Calculated properties

Cu2Cd2N (P4/mmm), at 6 GPa
functional: PBEsol+D3(BJ)
density of states within about 0.2 eV of the Fermi level: 0.353 states/eV per atom

In$_2$Al$_2$N$_3$As (Cm), uniaxially strained by -2.4% along [010]
functional: PET-OMAD-S (machine-learned potential)
energy relative to the unstrained cell: 2.927 meV/atom
uniaxial stress, positive in tension: -2.604 GPa

BiSbSeTe2, sheet, +1.6% uniaxial strain in its plane, at right angles to a shortest lattice vector
functional: DFT-PBE
lowest optical phonon at the zone centre (negative if imaginary): 37.44 cm⁻¹

CoCuIn$_2$ (P4/mmm)
functional: DFT-PBEsol
remark: not the ground state
density: 9.451 g/cm³
mean distance to the nearest neighbour: 2.699 Å
lattice constant a: 3.112 Å
lattice constant c: 6.388 Å
mean distance from the In site to its 14 nearest neighbours: 2.899 Å

In$_2$GaAlN$_4$ (P3m1), ε = +2.4% along [0001], all other strain components zero
functional: GFN1-xTB (tight binding)
energy relative to the unstrained cell: 4.294 meV/atom
uniaxial stress, positive in tension: 3.784 GPa

HfTi2V2N5 (R-3m)
functional: PET-OMat-S (machine-learned potential)
elastic constant C44: 172.3 GPa
Poisson's ratio (Hill average): 0.260
longitudinal speed of sound in a polycrystal: 7.566 km/s
transverse speed of sound in a polycrystal: 4.311 km/s
elastic Debye temperature: 667.8 K

VAlS$_3$ (R32)
functional: DFT-PBE
density of states within about 0.2 eV of the Fermi level: 0.507 states/eV per atom
spin polarisation near the Fermi level: 99.99 %
largest spin moment on one atom: 2.241 μB

ordered Hf$_{0.25}$Zr$_{0.75}$O$_2$ (P1), ε = +3% along [001], all other strain components zero
functional: MACE-MPA-0+D3(BJ) (machine-learned potential)
energy relative to the unstrained cell: 9.049 meV/atom
uniaxial stress, positive in tension: 8.208 GPa